Calculated properties

1. Ca3ZnO4 (space group Cmmm), electrons: HSE06+SOC thermoelectric power at room temperature and a carrier density of 1e+18 cm⁻³ -361 μV K⁻¹, thermoelectric power at room temperature and a carrier density of 1e+19 cm⁻³ -176 μV K⁻¹, thermoelectric power at room temperature and a carrier density of 1e+20 cm⁻³ -51 μV K⁻¹
2. BaNb4O11 (space group P6322), holes: HSE06+SOC thermoelectric power at room temperature and a carrier density of 1e+18 cm⁻³ 653 μV K⁻¹, thermoelectric power at room temperature and a carrier density of 1e+19 cm⁻³ 457 μV K⁻¹, thermoelectric power at room temperature and a carrier density of 1e+20 cm⁻³ 279 μV K⁻¹, thermoelectric power at room temperature and a carrier density of 1e+21 cm⁻³ 155 μV K⁻¹
3. C6H8O4Zn (space group P-1), conduction electrons: r2SCAN+SOC (remark: The electrons are so heavy that they may hop rather than move in bands, which the calculation assumes) thermoelectric power at room temperature and a carrier density of 1e+18 cm⁻³ -720 μV K⁻¹, thermoelectric power at room temperature and a carrier density of 1e+19 cm⁻³ -522 μV K⁻¹, thermoelectric power at room temperature and a carrier density of 1e+20 cm⁻³ -325 μV K⁻¹, thermoelectric power at room temperature and a carrier density of 1e+21 cm⁻³ -136 μV K⁻¹
4. Y2BeO4 (space group Pnma), holes: r2SCAN+SOC thermoelectric power at room temperature and a carrier density of 1e+18 cm⁻³ 627 μV K⁻¹, thermoelectric power at room temperature and a carrier density of 1e+19 cm⁻³ 430 μV K⁻¹, thermoelectric power at room temperature and a carrier density of 1e+20 cm⁻³ 238 μV K⁻¹, thermoelectric power at room temperature and a carrier density of 1e+21 cm⁻³ 93 μV K⁻¹
5. pyrite-type SiN2, conduction electrons: r2SCAN+SOC thermoelectric power at room temperature and a carrier density of 1e+18 cm⁻³ -634 μV K⁻¹, thermoelectric power at room temperature and a carrier density of 1e+19 cm⁻³ -436 μV K⁻¹, thermoelectric power at room temperature and a carrier density of 1e+20 cm⁻³ -243 μV K⁻¹, thermoelectric power at room temperature and a carrier density of 1e+21 cm⁻³ -88 μV K⁻¹
6. SnGe2F6 (space group C2/c), holes: HSE06+SOC thermoelectric power at room temperature and a carrier density of 1e+18 cm⁻³ 657 μV K⁻¹, thermoelectric power at room temperature and a carrier density of 1e+19 cm⁻³ 459 μV K⁻¹, thermoelectric power at room temperature and a carrier density of 1e+20 cm⁻³ 264 μV K⁻¹, thermoelectric power at room temperature and a carrier density of 1e+21 cm⁻³ 88 μV K⁻¹
7. NdZnPO (space group R-3m), electrons: HSE06 thermoelectric power at room temperature and a carrier density of 1e+18 cm⁻³ -577 μV K⁻¹, thermoelectric power at room temperature and a carrier density of 1e+19 cm⁻³ -382 μV K⁻¹, thermoelectric power at room temperature and a carrier density of 1e+20 cm⁻³ -207 μV K⁻¹, thermoelectric power at room temperature and a carrier density of 1e+21 cm⁻³ -64 μV K⁻¹
8. PbBi6O4(PO4)4 (space group P-1), holes: r2SCAN+SOC thermoelectric power at room temperature and a carrier density of 1e+18 cm⁻³ 666 μV K⁻¹, thermoelectric power at room temperature and a carrier density of 1e+19 cm⁻³ 468 μV K⁻¹, thermoelectric power at room temperature and a carrier density of 1e+20 cm⁻³ 273 μV K⁻¹, thermoelectric power at room temperature and a carrier density of 1e+21 cm⁻³ 99 μV K⁻¹
9. As2Se2S (space group C2/m), holes: r2SCAN+SOC (remark: The undoped crystal's own electrons and holes change the coefficient by 10 μV/K or more up to 10¹⁹ per cm³ at 900 K, and the second set's often at heavier doping and lower temperature too. Those values hang on the gap, and on giving electrons and holes the same relaxation time. r2SCAN usually makes a gap too narrow. HSE06 gives these bands a gap of 1.18 eV) thermoelectric power at room temperature and a carrier density of 1e+18 cm⁻³ 546 μV K⁻¹, thermoelectric power at room temperature and a carrier density of 1e+19 cm⁻³ 351 μV K⁻¹, thermoelectric power at room temperature and a carrier density of 1e+20 cm⁻³ 177 μV K⁻¹, thermoelectric power at room temperature and a carrier density of 1e+21 cm⁻³ 54 μV K⁻¹
10. RbLiBr2 (space group Cmcm), holes: r2SCAN+SOC thermoelectric power at room temperature and a carrier density of 1e+18 cm⁻³ 669 μV K⁻¹, thermoelectric power at room temperature and a carrier density of 1e+19 cm⁻³ 471 μV K⁻¹, thermoelectric power at room temperature and a carrier density of 1e+20 cm⁻³ 278 μV K⁻¹, thermoelectric power at room temperature and a carrier density of 1e+21 cm⁻³ 100 μV K⁻¹
11. zircon-type YVO4, holes: HSE06+SOC thermoelectric power at room temperature and a carrier density of 1e+18 cm⁻³ 707 μV K⁻¹, thermoelectric power at room temperature and a carrier density of 1e+19 cm⁻³ 509 μV K⁻¹, thermoelectric power at room temperature and a carrier density of 1e+20 cm⁻³ 312 μV K⁻¹, thermoelectric power at room temperature and a carrier density of 1e+21 cm⁻³ 136 μV K⁻¹
12. CaPtP (space group Pmc2_1), conduction electrons: HSE06+SOC thermoelectric power at room temperature and a carrier density of 1e+18 cm⁻³ -25 μV K⁻¹, thermoelectric power at room temperature and a carrier density of 1e+19 cm⁻³ -60 μV K⁻¹, thermoelectric power at room temperature and a carrier density of 1e+20 cm⁻³ -111 μV K⁻¹, thermoelectric power at room temperature and a carrier density of 1e+21 cm⁻³ -29 μV K⁻¹
13. V2O5 (space group Cc), electrons: HSE06+SOC thermoelectric power at room temperature and a carrier density of 1e+18 cm⁻³ -552 μV K⁻¹, thermoelectric power at room temperature and a carrier density of 1e+19 cm⁻³ -355 μV K⁻¹, thermoelectric power at room temperature and a carrier density of 1e+20 cm⁻³ -170 μV K⁻¹, thermoelectric power at room temperature and a carrier density of 1e+21 cm⁻³ -55 μV K⁻¹
14. BaCa2Te3 (space group P-3m1), conduction electrons: HSE06+SOC thermoelectric power at room temperature and a carrier density of 1e+18 cm⁻³ -482 μV K⁻¹, thermoelectric power at room temperature and a carrier density of 1e+19 cm⁻³ -287 μV K⁻¹, thermoelectric power at room temperature and a carrier density of 1e+20 cm⁻³ -115 μV K⁻¹, thermoelectric power at room temperature and a carrier density of 1e+21 cm⁻³ -28 μV K⁻¹
15. SrCaZnBi2 (space group Cmc2_1), holes: r2SCAN+SOC (remark: The undoped crystal's own electrons and holes change the coefficient by 10 μV/K or more up to 10¹⁹ per cm³ at 300 K, up to 10²⁰ at 600 K and up to 10²⁰ at 900 K, and the second set's often at heavier doping and lower temperature too. Those values, of which some even have their sign reversed, hang on the overlap, and on giving electrons and holes the same relaxation time. r2SCAN can close a real gap. HSE06 gives these bands no gap) thermoelectric power at room temperature and a carrier density of 1e+18 cm⁻³ -8 μV K⁻¹, thermoelectric power at room temperature and a carrier density of 1e+19 cm⁻³ -1 μV K⁻¹, thermoelectric power at room temperature and a carrier density of 1e+20 cm⁻³ 44 μV K⁻¹, thermoelectric power at room temperature and a carrier density of 1e+21 cm⁻³ 16 μV K⁻¹
16. InTeBr (space group P21/c), electrons: HSE06+SOC thermoelectric power at room temperature and a carrier density of 1e+18 cm⁻³ -503 μV K⁻¹, thermoelectric power at room temperature and a carrier density of 1e+19 cm⁻³ -307 μV K⁻¹, thermoelectric power at room temperature and a carrier density of 1e+20 cm⁻³ -129 μV K⁻¹, thermoelectric power at room temperature and a carrier density of 1e+21 cm⁻³ -31 μV K⁻¹
17. Ba2PbUO6 (space group Fm-3m), holes: HSE06+SOC thermoelectric power at room temperature and a carrier density of 1e+18 cm⁻³ 709 μV K⁻¹, thermoelectric power at room temperature and a carrier density of 1e+19 cm⁻³ 511 μV K⁻¹, thermoelectric power at room temperature and a carrier density of 1e+20 cm⁻³ 315 μV K⁻¹, thermoelectric power at room temperature and a carrier density of 1e+21 cm⁻³ 139 μV K⁻¹
18. PrBi2O4Cl (space group P4/mmm), conduction electrons: r2SCAN+SOC thermoelectric power at room temperature and a carrier density of 1e+18 cm⁻³ -358 μV K⁻¹, thermoelectric power at room temperature and a carrier density of 1e+19 cm⁻³ -172 μV K⁻¹, thermoelectric power at room temperature and a carrier density of 1e+20 cm⁻³ -51 μV K⁻¹
19. WO3 (space group Cmcm), conduction electrons: HSE06+SOC thermoelectric power at room temperature and a carrier density of 1e+18 cm⁻³ -418 μV K⁻¹, thermoelectric power at room temperature and a carrier density of 1e+19 cm⁻³ -234 μV K⁻¹, thermoelectric power at room temperature and a carrier density of 1e+20 cm⁻³ -129 μV K⁻¹, thermoelectric power at room temperature and a carrier density of 1e+21 cm⁻³ -42 μV K⁻¹
20. Cs5Nb2S4Cl9 (space group Immm), conduction electrons: HSE06+SOC (remark: The electrons are so heavy that they may hop rather than move in bands, which the calculation assumes) thermoelectric power at room temperature and a carrier density of 1e+18 cm⁻³ -697 μV K⁻¹, thermoelectric power at room temperature and a carrier density of 1e+19 cm⁻³ -499 μV K⁻¹, thermoelectric power at room temperature and a carrier density of 1e+20 cm⁻³ -299 μV K⁻¹, thermoelectric power at room temperature and a carrier density of 1e+21 cm⁻³ -88 μV K⁻¹
21. Ca2N2F (space group C2/c), holes: r2SCAN+SOC (remark: The undoped crystal's own electrons and holes change the coefficient by 10 μV/K or more up to 10²¹ per cm³ at 300 K, up to 10²¹ at 600 K and up to 10²¹ at 900 K, and the second set's often at heavier doping and lower temperature too. Those values, of which some even have their sign reversed, hang on the overlap, and on giving electrons and holes the same relaxation time. r2SCAN can close a real gap. HSE06 gives these bands no gap) thermoelectric power at room temperature and a carrier density of 1e+18 cm⁻³ -1 μV K⁻¹, thermoelectric power at room temperature and a carrier density of 1e+19 cm⁻³ -1 μV K⁻¹, thermoelectric power at room temperature and a carrier density of 1e+20 cm⁻³ -1 μV K⁻¹, thermoelectric power at room temperature and a carrier density of 1e+21 cm⁻³ -3 μV K⁻¹
22. Y3Cu3Sb4 (space group I-43d), holes: HSE06+SOC thermoelectric power at room temperature and a carrier density of 1e+18 cm⁻³ 532 μV K⁻¹, thermoelectric power at room temperature and a carrier density of 1e+19 cm⁻³ 336 μV K⁻¹, thermoelectric power at room temperature and a carrier density of 1e+20 cm⁻³ 155 μV K⁻¹, thermoelectric power at room temperature and a carrier density of 1e+21 cm⁻³ 46 μV K⁻¹
23. C11H8Cl2N2OZn (space group C2/c), electrons: HSE06+SOC (remark: The electrons are so heavy that they may hop rather than move in bands, which the calculation assumes) thermoelectric power at room temperature and a carrier density of 1e+18 cm⁻³ -657 μV K⁻¹, thermoelectric power at room temperature and a carrier density of 1e+19 cm⁻³ -459 μV K⁻¹, thermoelectric power at room temperature and a carrier density of 1e+20 cm⁻³ -263 μV K⁻¹, thermoelectric power at room temperature and a carrier density of 1e+21 cm⁻³ -79 μV K⁻¹
24. orthorhombic SiAs2 (space group Pbam), holes: HSE06+SOC thermoelectric power at room temperature and a carrier density of 1e+18 cm⁻³ 430 μV K⁻¹, thermoelectric power at room temperature and a carrier density of 1e+19 cm⁻³ 239 μV K⁻¹, thermoelectric power at room temperature and a carrier density of 1e+20 cm⁻³ 96 μV K⁻¹, thermoelectric power at room temperature and a carrier density of 1e+21 cm⁻³ 27 μV K⁻¹
25. PtTi3S8 (space group R-3m), conduction electrons: HSE06+SOC thermoelectric power at room temperature and a carrier density of 1e+18 cm⁻³ -486 μV K⁻¹, thermoelectric power at room temperature and a carrier density of 1e+19 cm⁻³ -294 μV K⁻¹, thermoelectric power at room temperature and a carrier density of 1e+20 cm⁻³ -135 μV K⁻¹, thermoelectric power at room temperature and a carrier density of 1e+21 cm⁻³ -82 μV K⁻¹
26. HfOSe (space group P213), holes: HSE06+SOC thermoelectric power at room temperature and a carrier density of 1e+18 cm⁻³ 518 μV K⁻¹, thermoelectric power at room temperature and a carrier density of 1e+19 cm⁻³ 322 μV K⁻¹, thermoelectric power at room temperature and a carrier density of 1e+20 cm⁻³ 142 μV K⁻¹, thermoelectric power at room temperature and a carrier density of 1e+21 cm⁻³ 39 μV K⁻¹
27. MgTe2O5 (space group Pbcn), electrons: r2SCAN+SOC thermoelectric power at room temperature and a carrier density of 1e+18 cm⁻³ -542 μV K⁻¹, thermoelectric power at room temperature and a carrier density of 1e+19 cm⁻³ -346 μV K⁻¹, thermoelectric power at room temperature and a carrier density of 1e+20 cm⁻³ -172 μV K⁻¹, thermoelectric power at room temperature and a carrier density of 1e+21 cm⁻³ -54 μV K⁻¹
28. BaWTeO5F2 (space group P2_1/c), holes: r2SCAN+SOC thermoelectric power at room temperature and a carrier density of 1e+18 cm⁻³ 619 μV K⁻¹, thermoelectric power at room temperature and a carrier density of 1e+19 cm⁻³ 421 μV K⁻¹, thermoelectric power at room temperature and a carrier density of 1e+20 cm⁻³ 228 μV K⁻¹, thermoelectric power at room temperature and a carrier density of 1e+21 cm⁻³ 57 μV K⁻¹
29. NdAlO3 (space group R-3c), holes: HSE06 thermoelectric power at room temperature and a carrier density of 1e+18 cm⁻³ 704 μV K⁻¹, thermoelectric power at room temperature and a carrier density of 1e+19 cm⁻³ 506 μV K⁻¹, thermoelectric power at room temperature and a carrier density of 1e+20 cm⁻³ 311 μV K⁻¹, thermoelectric power at room temperature and a carrier density of 1e+21 cm⁻³ 138 μV K⁻¹
30. Zn2NI (space group Pnma), electrons: r2SCAN+SOC thermoelectric power at room temperature and a carrier density of 1e+18 cm⁻³ -289 μV K⁻¹, thermoelectric power at room temperature and a carrier density of 1e+19 cm⁻³ -117 μV K⁻¹, thermoelectric power at room temperature and a carrier density of 1e+20 cm⁻³ -31 μV K⁻¹
31. Ba2SrSnO (space group Imma), holes: r2SCAN+SOC (remark: The undoped crystal's own electrons and holes change the coefficient by 10 μV/K or more up to 10¹⁹ per cm³ at 300 K, up to 10²⁰ at 600 K and up to 10²⁰ at 900 K, and the second set's often at heavier doping and lower temperature too. Those values, of which some even have their sign reversed, hang on the overlap, and on giving electrons and holes the same relaxation time. r2SCAN can close a real gap. HSE06 gives these bands no gap) thermoelectric power at room temperature and a carrier density of 1e+18 cm⁻³ -8 μV K⁻¹, thermoelectric power at room temperature and a carrier density of 1e+19 cm⁻³ 76 μV K⁻¹, thermoelectric power at room temperature and a carrier density of 1e+20 cm⁻³ 47 μV K⁻¹, thermoelectric power at room temperature and a carrier density of 1e+21 cm⁻³ 25 μV K⁻¹
32. Na5CuO2S (space group P4/mmm), electrons: r2SCAN+SOC thermoelectric power at room temperature and a carrier density of 1e+18 cm⁻³ -434 μV K⁻¹, thermoelectric power at room temperature and a carrier density of 1e+19 cm⁻³ -241 μV K⁻¹, thermoelectric power at room temperature and a carrier density of 1e+20 cm⁻³ -88 μV K⁻¹, thermoelectric power at room temperature and a carrier density of 1e+21 cm⁻³ -55 μV K⁻¹